First-principles data

formula, space group, system, method, remark, result, experiment
Y₂Pd₄InGe₃, C222, "Ta replacing Y, 1 out of 6", HSE, -, ΔE_sub 3.1 eV, -
BiIn3Se6, P21/m, "Hf substituting for Bi, 1 in 4", LDA, doubtful: it includes the strain energy of another functional's geometry, ΔE_sub -2.1 eV, -
ZrSi2, C2/c, "Sn substituting for Zr, 1 in 10", r2SCAN+SOC, doubtful: it includes the strain energy of another functional's geometry, ΔE_sub 5.3 eV, -
Pb₅HgTe₆, C2/m, "(0 1 0) surface plane, film thickness 13.5 Å", r²SCAN, -, calculated lowest direct band-gap energy E_dir 1.189 eV, -
RhPt₃, I4/mmm, "(1 0 0) surface plane, film thickness 9.7 Å", LDA, -, density of states N(E) averaged over approximately EF ± 0.2 eV 1.863 states/eV per atom, -
IrNiO₄, I4₁md, -, r²SCAN, -, lattice constant a 6.231 angstrom; lattice parameter c 6.120 angstrom, -
HfCoGe₂, P4/nmm, "(1 0 0) surface plane, film thickness 11.3 Å", GGA-PBEsol, -, surface energy σ 1.9 J/m^2, -
SrPt₂As₂, P2₁/c, -, HSE, -, calculated band gap 0.0 eV, "SrPt2As2 (incommensurate orthorhombic variant of CaBe2Ge2 type): band gap = 0 eV (a metal, no gap)"
SrMgZnGe2, I-4m2, "(100) surface, 6.6 Å film", r²SCAN, doubtful, density of states N(E) averaged over approximately EF ± 0.2 eV 0.435 states/eV per atom, -
Ga₃Al₃NAs₅, Pm, "neutral Al-on-As antisite (site 1 of 5), 24 atoms/cell", r2SCAN+SOC, -, density of states N(E) averaged over approximately EF ± 0.4 eV 0.170 states/eV per atom, -
La₂OS₂, Ibam, "neutral La self-interstitial, 30-atom supercell, referenced to the pure elements", HSE, doubtful: it includes the strain energy of another functional's geometry, ΔEf 3.0 eV, -
Nb4Co5NiAl2, Amm2, -, r²SCAN, -, E_form -0.2 eV/atom, -